First-principles data

the reaction Mo(HF)NF3* → MoNF3* + HF* on Mo/N-terminated β-Mo2N(001)
functional: harmonic transition-state theory on RPBE//rev-vdW-DF2
lg(k_fwd/s⁻¹) at 200 °C: 11.9
lg(k_fwd/s⁻¹) at 300 °C: 12.2
lg(k_fwd/s⁻¹) at 400 °C: 12.3

the reaction SiH3OC(CH3)(CHC(CH3)(O))* → acac* + SiH3* on Cu(111), acac: acetylacetonate
functional: harmonic transition-state theory on rev-vdW-DF2
remark: this method missed its lab check on barriers; a lower, chelated state may have been missed; it probably has a faster way to split
lg(k_fwd/s⁻¹) at 200 °C: 7.2
lg(k_fwd/s⁻¹) at 300 °C: 8.1
lg(k_fwd/s⁻¹) at 400 °C: 8.8

reaction H2* → 2 H* on Ru(0001) precovered with 1.3 dmpd per nm², 1.59 nm² cell, dmpd: 2,4-dimethylpentadienyl
functional: harmonic transition-state theory on RPBE//rev-vdW-DF2
lg(k_fwd/s⁻¹) at 200 °C: 11.8
lg(k_fwd/s⁻¹) at 300 °C: 12.0
lg(k_fwd/s⁻¹) at 400 °C: 12.1
log10 of the backward rate constant in site⁻¹ s⁻¹ at 300 °C and unit coverages: 8.0
log10 of the unblocked reaction probability per gas-surface encounter at 300 °C (no blocking by the layer): -0.2

reaction Mo(C2H4)Cp2Cl* → MoCp2Cl* + C2H4* on Mo(110)
functional: harmonic transition-state theory on optB88-vdW//rev-vdW-DF2
remark: the same calculation in rev-vdW-DF2 missed its lab check on barriers
lg(k_fwd/s⁻¹) at 200 °C: 8.4
lg(k_fwd/s⁻¹) at 300 °C: 9.2
lg(k_fwd/s⁻¹) at 400 °C: 9.7
log10 of the backward rate constant in site⁻¹ s⁻¹ at 300 °C and unit coverages: 9.0

the reaction CH2CO* → CHCO* + H* on Rh(111)
functional: harmonic transition-state theory on RPBE//rev-vdW-DF2
lg(k_fwd/s⁻¹) at 200 °C: 10.6
lg(k_fwd/s⁻¹) at 300 °C: 11.2
lg(k_fwd/s⁻¹) at 400 °C: 11.6
log10 of the backward rate constant in site⁻¹ s⁻¹ at 300 °C and unit coverages: 7.2
reactive sticking coefficient at 300 °C (log10): -0.3

the reaction SiH3OCH3* → SiH2OCH3* + H* on Si-terminated TaSi2(10-12)
functional: harmonic transition-state theory on r²SCAN+rVV10//rev-vdW-DF2
remark: the same calculation in rev-vdW-DF2 missed its lab check on barriers
lg(k_fwd/s⁻¹) at 200 °C: 12.0
lg(k_fwd/s⁻¹) at 300 °C: 12.1
lg(k_fwd/s⁻¹) at 400 °C: 12.1
reactive sticking coefficient at 300 °C (log10): 0.0

CH3CH2CH3* → CH3CH2CH2* + H* on Ir(111)
functional: harmonic transition-state theory on optB88-vdW//rev-vdW-DF2
remark: the same calculation in rev-vdW-DF2 missed its lab check on barriers
lg(k_fwd/s⁻¹) at 200 °C: 5.7
lg(k_fwd/s⁻¹) at 300 °C: 6.9
lg(k_fwd/s⁻¹) at 400 °C: 7.7
log10 of the backward rate constant in site⁻¹ s⁻¹ at 300 °C and unit coverages: 6.8
reactive sticking coefficient at 300 °C (log10): -4.3

surface reaction CH3Cl_ads → CH3_ads + Cl_ads on NiSi(111), Ni/Si termination
functional: harmonic transition-state theory on rev-vdW-DF2
remark: this method missed its lab check on barriers
lg(k_fwd/s⁻¹) at 200 °C: 8.8
lg(k_fwd/s⁻¹) at 300 °C: 9.5
lg(k_fwd/s⁻¹) at 400 °C: 10.1
log10 of the backward rate constant in site⁻¹ s⁻¹ at 300 °C and unit coverages: -11.6
reactive sticking coefficient at 300 °C (log10): -2.1

surface reaction Si2H6(ads) → 2 SiH3(ads) on the Si-terminated (210) face of TiSi (lattice parameters b < c < a)
functional: harmonic transition-state theory on RPBE//rev-vdW-DF2
remark: an adsorbate has partly split
lg(k_fwd/s⁻¹) at 200 °C: 7.5
lg(k_fwd/s⁻¹) at 300 °C: 8.5
lg(k_fwd/s⁻¹) at 400 °C: 9.2

SiH2CH3* decomposition to SiHCH3* + H* on the Si termination of C49-TiSi2(021) in the a < c < b cell setting
functional: harmonic transition-state theory on rev-vdW-DF2
remark: this method missed its lab check on barriers
lg(k_fwd/s⁻¹) at 200 °C: 9.5
lg(k_fwd/s⁻¹) at 300 °C: 10.1
lg(k_fwd/s⁻¹) at 400 °C: 10.5
log10 of the backward rate constant in site⁻¹ s⁻¹ at 300 °C and unit coverages: 9.2

cleavage of oxygen from surface-bound MoO2Cl2, with MoOCl2 and O both staying adsorbed, on tetragonal MoSi2(112) terminated by silicon
functional: harmonic transition-state theory on RPBE//rev-vdW-DF2
lg(k_fwd/s⁻¹) at 200 °C: 7.5
lg(k_fwd/s⁻¹) at 300 °C: 8.4
lg(k_fwd/s⁻¹) at 400 °C: 9.1
log10 of the backward rate constant in site⁻¹ s⁻¹ at 300 °C and unit coverages: 5.5
reactive sticking coefficient at 300 °C (log10): 0.0

reaction of Al(N(CH3)2)2* with Ta(CH3)3Cl2* to form Al(N(CH3)2)2Cl* and Ta(CH3)3Cl* on Al-terminated Al3Ta(110)
functional: harmonic transition-state theory on optB88-vdW//rev-vdW-DF2
remark: the same calculation in rev-vdW-DF2 missed its lab check on barriers; an adsorbed state has a lower form, perhaps behind a barrier; the program warned about an electronic state; a lower minimum lies just before the saddle
common logarithm of the rate constant of the forward reaction in s⁻¹ per site, at 200 °C and unit coverages: 13.0
common logarithm of the rate constant of the forward reaction in s⁻¹ per site, at 300 °C and unit coverages: 13.1
common logarithm of the rate constant of the forward reaction in s⁻¹ per site, at 400 °C and unit coverages: 12.8

reaction CH3NH2* → CH3* + NH2* on Si-terminated MnP-type RhSi(011) (axes b < a < c)
functional: harmonic transition-state theory on optB88-vdW//rev-vdW-DF2
remark: the same calculation in rev-vdW-DF2 missed its lab check on barriers
lg(k_fwd/s⁻¹) at 200 °C: -4.0
lg(k_fwd/s⁻¹) at 300 °C: -0.9
lg(k_fwd/s⁻¹) at 400 °C: 1.2
log10 of the backward rate constant in site⁻¹ s⁻¹ at 300 °C and unit coverages: -9.7
reactive sticking coefficient at 300 °C (log10): -5.7

Ti(NH2)I3* dissociation into TiI3* and NH2* on the N/Ti-terminated TiN(100) surface
functional: harmonic transition-state theory on RPBE//rev-vdW-DF2
lg(k_fwd/s⁻¹) at 200 °C: -2.6
lg(k_fwd/s⁻¹) at 300 °C: 0.3
lg(k_fwd/s⁻¹) at 400 °C: 2.2
log10 of the backward rate constant in site⁻¹ s⁻¹ at 300 °C and unit coverages: 9.4

cleavage of nitrogen from surface-bound HCN, with CH and N both staying adsorbed, on tetragonal WSi2(112) terminated by silicon
functional: harmonic transition-state theory on r²SCAN+rVV10//rev-vdW-DF2
remark: the same calculation in rev-vdW-DF2 missed its lab check on barriers; the surface itself rearranges
lg(k_fwd/s⁻¹) at 200 °C: 3.2
lg(k_fwd/s⁻¹) at 300 °C: 5.0
lg(k_fwd/s⁻¹) at 400 °C: 6.2
log10 of the backward rate constant in site⁻¹ s⁻¹ at 300 °C and unit coverages: -4.5
reactive sticking coefficient at 300 °C (log10): 0.0

the reaction CH3CH2CH* → CH3CH2C* + H* on Al/Sc-terminated Al3Sc(111)
functional: harmonic transition-state theory on RPBE//rev-vdW-DF2
lg(k_fwd/s⁻¹) at 200 °C: 1.3
lg(k_fwd/s⁻¹) at 300 °C: 3.5
lg(k_fwd/s⁻¹) at 400 °C: 5.0
log10 of the backward rate constant in site⁻¹ s⁻¹ at 300 °C and unit coverages: 8.2